DFT results

[CCSD(T)//ωB97X-D3(BJ)] gaseous GeI2, name: diiodogermylene (remark: not checked against measurements): adiabatic ionization energy = 8.93 eV, adiabatic electron affinity = 1.90 eV
[PBE0-D3(BJ)//ωB97X-D3(BJ)] gaseous FeCp(CO), name: carbonyl(cyclopentadienyl)iron (remark: a ground state's spin is unsure): adiabatic ionization energy = 7.06 eV
[ωB97M-V//ωB97X-D3(BJ)] gaseous ScMe, name: methylscandium (remark: not checked against measurements; spin-contaminated): adiabatic ionization energy = 6.12 eV, vertical electron affinity = 0.43 eV, adiabatic electron affinity = 0.56 eV, anion vertical detachment energy = 0.66 eV
[r2SCAN-D4//ωB97X-D3(BJ)] gaseous Rh(NMe2), name: (dimethylamido)rhodium (remark: not checked against measurements; a ground state's spin is unsure): adiabatic ionization energy = 6.71 eV